Computed values

orthorhombic Mn2 Pt5 Zn1 (No. 55), V_Mn^{0} defect | r2SCAN | net magnetic moment of the vacancy supercell relative to the pristine supercell -5.04 μ_B